| Compound | Space group | System | Theory | Remark | E_vac − EF [eV] |
|---|---|---|---|---|---|
| SrAu₂AgAl₂ | P-3m1, #164 | (11-20)-oriented surface, 8.8-Å-thick slab | HSE | - | 3.9 |
| Hf₂TaS₄Se₂ | C2/m, #12 | 2D slab, 2-layer-thick film | vdW-DF-cx | - | 5.3 |
| Zr₂PdNi₂ | - | (100) slab, film thickness ~10 Å, plane indexed on the ordered lattice, Cu replacing the outermost Ni atoms | r²SCAN | - | 3.6 |
| PtNi3 | R-3m | (11-20) surface, 7.8 Å film | LDA | - | 4.7 |
| SrRh₂Al₂ | P4/nmm, #129 | (100)-oriented surface, 6.5-Å-thick slab | GGA-PBEsol | - | 3.8 |
| NbMo4 | I4/m | (100) surface, 3.5 Å film | r²SCAN+rVV10 | - | 4.3 |
| Ru₂CoCuAl₄ | - | (110) slab, approximately 8 Å thick | r²SCAN | doubtful | 4.8 |
| La₂Pd₂In | P4/mbm, #127 | (100)-oriented surface, 11.7-Å-thick slab | GGA-PBEsol | - | 2.9 |
| NbGa | I4₁/amd, #141 | (001)-oriented surface, 9.8-Å-thick slab | LDA | doubtful | 4.1 |
| LaHg₂ | P6/mmm, #191 | (11-20)-oriented surface, 12.5-Å-thick slab | r²SCAN | - | 3.9 |
| ScZrSi | P4/nmm, #129 | (100)-oriented surface, 4.0-Å-thick slab | HSE | - | 3.0 |
| Sc2Sb | - | (101) film, about 7 Å thick, with Lu for the outermost Sc | HSE | - | 3.3 |